DFT results

| formula | space group | theory | net magnetization [μ_B/atom] |
|---|---|---|---|
| Ru$_3$Y$_2$Ge$_5$ | Ibam, no. 72 | r²SCAN | 0.00 |